Calculated properties

1. SrZr<sub>3</sub>N<sub>4</sub> (#194): DFT (r2SCAN) daylight through a 10 nm film 86 %, width of hyperbolic range 0.22 eV, mean interband ε2 from 800 to 2500 nm 15
2. In<sub>6</sub>SnBr<sub>8</sub> (#148): r2SCAN+rVV10 mean Bader basin volume (In) 31.2 Å³, mean Bader basin volume (Sn) 22.2 Å³, mean Bader basin volume (Br) 37.4 Å³
3. C<sub>16</sub>H<sub>18</sub>Cu<sub>3</sub>N<sub>2</sub>O<sub>18</sub>P<sub>4</sub> (#2): r2SCAN+rVV10 mean Bader basin volume (N) 14.3 Å³, mean Bader basin volume (H) 4.3 Å³, mean Bader basin volume (Cu) 11.7 Å³, mean Bader basin volume (C) 9.0 Å³, mean Bader basin volume (P) 3.5 Å³, mean Bader basin volume (O) 15.9 Å³
4. Fe<sub>3</sub>AuO (#63): r2SCAN + spin-orbit coupling orbital moments (spins along c, Au) 0.033 μB, orbital moments (spins along b, Au) 0.033 μB